DFT results

SnTiS₂Se₂ (space group C2, monoclinic) / PBEsol / volumetric mass density: 3.673 g/cm³ / mean distance to the closest neighbouring atom: 2.345 Å / length of lattice vector a: 8.097 Å / length of lattice vector b: 10.33 Å / cell parameter along the c axis: 5.645 Å / conventional unit cell angle β: 131.9 degrees